First-principles data

formula & symmetry & system & theory & remark & result \\
\hline
cubic calcium zirconium oxide & - & external pressure of 4.5 GPa & PBEsol & doubtful & hole mass (harmonic mean over directions) 1.241 m_e \\
ordered Ge0.5Si2.5N4 & Pm & +1.5% biaxial strain in (001), no Poisson relaxation & PBE & - & hole mass (harmonic mean over directions) 1.097 m_e; energy relative to the unstrained cell 7.857 meV/atom; mean in-plane stress, positive in tension 7.509 GPa \\
Li3Bi & Fm-3m & at 2 GPa & LDA & - & hole mass (harmonic mean over directions) 0.207 m_e \\
Al2ZrO5 & Cmcm & (001) biaxial strain, ε = +2% & r2SCAN & - & hole mass (harmonic mean over directions) 1.139 m_e; energy relative to the unstrained cell 8.524 meV/atom; mean in-plane stress, positive in tension 6.043 GPa \\
Mo2SSe2Te & P3m1 & (0001) biaxial strain, ε = -0.75% & PBEsol & - & hole mass (harmonic mean over directions) 1.112 m_e \\
ordered Ga1.5Al0.5O3 & Cm & - & PBE & - & hole mass (harmonic mean over directions) 3.382 m_e \\
MgSn3O4 & P4mm & - & LAK & - & hole mass (harmonic mean over directions) 0.863 m_e \\
Y3Sc2InN6 & P2/m & - & PW91 & - & hole mass (harmonic mean over directions) 0.479 m_e \\
hafnium orthosilicate (HfSiO4) & P2 & - & PBEsol & doubtful & hole mass (harmonic mean over directions) 2.259 m_e \\
MgCdGa4O8 & F-43m & - & AM05 & doubtful & hole mass (harmonic mean over directions) 3.175 m_e \\
ScCu2InO4 & C2/m & (001) biaxial strain, ε = -2% & GLLB-SC & doubtful & hole mass (harmonic mean over directions) 2.834 m_e \\
ordered Zn0.5Hg0.5S & R3m & - & PBE & - & hole mass (harmonic mean over directions) 0.148 m_e \\
MgZn2S2Se & P3m1 & - & PBE & - & hole mass (harmonic mean over directions) 0.434 m_e \\
zinc silicon nitride (ZnSiN2) & R3m & - & GLLB-SC & - & hole mass (harmonic mean over directions) 0.519 m_e \\
In5AlP6 & Cm & +1.5% uniaxial strain along [001] & PBEsol & - & hole mass (harmonic mean over directions) 0.162 m_e; energy relative to the unstrained cell 1.030 meV/atom; uniaxial stress, positive in tension 0.933 GPa \\
Mg6HgTe7 & R3m & on the lattice of Cd6HgTe7 & PBE & - & hole mass (harmonic mean over directions) 0.248 m_e \\